Computed values

| crystal | space group | system | method | remark | result |
|---|---|---|---|---|---|
| monoclinic PdSe2 | P2_1/c | Sb_{Se}, in the growth limit that most favours this defect | r2SCAN+rVV10 with HSE06 band edges | further charges may be stable | defect formation energy at the valence band maximum (q = -1) 1.43 eV |
| tetragonal BaTiO3 | P4mm | Vac_{O}, 1b lattice site, (x, y, z) = (0.5, 0.5, 0.04), growth limit where this defect forms most easily | r2SCAN with HSE06 band edges | further charges may be stable; By its imaginary polar vibration the perfect crystal would distort at 0 K, and these numbers are for the undistorted form | defect formation energy at the valence band maximum (q = +2) -6.02 eV; defect formation energy at the valence band maximum (q = +1) -2.92 eV |